Calculated properties

Within r2SCAN and HSE06, RuAlF6 in R-3, #148 is found to have a static dielectric constant of 5.0.